Simulation summary

r2SCAN+rVV10 run on orthorhombic BeGe2P2 [P222] finished: E_f = -0.24 eV per atom
r²SCAN run on Zn3In2N4 [I4/mmm] finished: E_f = 0.24 eV per atom
r²SCAN run on W2Mo2Mn [C2/m] finished: computed band gap Eg = 0.00 eV
r²SCAN run on Lu3GaC [Pm-3m] finished: theoretical density = 9.78 g cm⁻³, E_hull (compound itself excluded from the hull) = -80 meV per atom, atomisation energy per atom = 5.33 eV per atom, N(EF) = 0.07 per eV per atom
r²SCAN run on triclinic ScGaHfO5 [P-1] finished: theoretical density = 6.17 g cm⁻³, E_hull (compound itself excluded from the hull) = 66 meV per atom, atomisation energy per atom = 6.65 eV per atom
r2SCAN+rVV10 run on RuSnSi2As5 [P21/c] finished: magnetic moment per atom = 0.00 Bohr magnetons per atom
r2SCANh run on tetragonal Sr2Mn2ZnAs2O2 [I4/mmm] finished: r2SCANh band gap = 1.51 eV, r²SCANh direct–fundamental gap difference = 0.02 eV
r²SCAN run on TiMnH [Pmma] finished: bulk modulus B0 = 107 GPa
r²SCAN run on triclinic Nb3V2Ge [P1] finished: V/N = 15.9 Å³ per atom
r²SCAN run on monoclinic Ni5B3 [C2/c] finished: E_f = -0.28 eV per atom
HSE06 run on MgCd2IrO6 [P21/c] finished: V/N = 11.3 Å³ per atom
r2SCAN+rVV10 run on monoclinic CuW2O7 [C2/c] (remark: the magnetic order is undecided) finished: magnetic moment per atom = 0.10 Bohr magnetons per atom
r²SCAN run on Cs2KMgInSn3 [P212121] finished: magnetic moment per atom = 0.00 Bohr magnetons per atom
r²SCAN run on trigonal TiTa2VCr5 [P-3m1] finished: magnetic moment per atom = 0.00 Bohr magnetons per atom
r²SCAN run on rhombohedral Cu4ZrO4 [R-3m] finished: computed band gap Eg = 0.00 eV
r2SCAN+rVV10 run on Cu2Ge2Te3 [R-3m] finished: V/N = 23.0 Å³ per atom